First-principles data

trigonal Nb2N in P-31m, Ir impurity, rich limits set by the pure elements or spontaneous vacancies, ignoring other compounds; PBEsol on r²SCAN geometries (remark: the same calculation in r2SCAN missed its lab check); equilibrium activation energy of diffusion by Nb vacancies, from its most stable site (Nb-rich) 5.62 eV; equilibrium activation energy of diffusion by Nb vacancies, from its most stable site (N-rich) 4.01 eV